DFT results

DFT-r2SCAN run on GdZnAsO (P4/nmm, no. 129), (101) surface, As termination above ZnO finished: E_surf = 0.95 J m-2
DD-RSH-CAM run on MoO3-II, Ni_{Mo} center (remark: further charges may be stable) finished: E_ZPL (electron capture, initial charge 0) = 2.43 eV, lattice relaxation energy for electron capture by the 0 charge state = 1.70 eV, average phonon energy for electron capture in charge state 0 = 121 meV, classical NMP barrier (e⁻ capture, initial charge state 0) = 0.08 eV
r2SCAN with HSE06 band edges run on GaAl4P5 (Imm2), Al vacancy, site 4d at 0 0.4 0, in the growth that favours it most (remark: further charges may be stable) finished: formation energy in the +3 charge state with the Fermi level at the valence band maximum = 0.83 eV, formation energy in the +2 charge state with the Fermi level at the valence band maximum = 1.73 eV, formation energy in the +1 charge state with the Fermi level at the valence band maximum = 2.45 eV, formation energy in the 0 charge state with the Fermi level at the valence band maximum = 4.02 eV, formation energy in the -1 charge state with the Fermi level at the valence band maximum = 4.85 eV, formation energy in the -2 charge state with the Fermi level at the valence band maximum = 6.34 eV
DFT-r2SCAN run on layered LiNbO2, (0001) surface, a half layer of Li termination above O (remark: The ionisation energy lies outside the usual range, so it may be wrong) finished: displacement of surface lithium atoms away from the middle of the slab = -0.39 angstrom